With rev-vdW-DF2, we obtain for a bilayer of GaSe-type Ga2SSe (S-Ga-Ga-Se from the bottom) on GaS in AbbA CbbC stacking (atomic planes listed from the bottom, A/B/C for anions, layers strained to share one in-plane unit cell) (remark: not checked against measurements; sensitive to the choice of valence shells) an energy vs. the AbbA BaaB stacking of -2.19 meV per unit cell and an interlayer gap Δz between the interfacial atomic planes of 3.081 Å.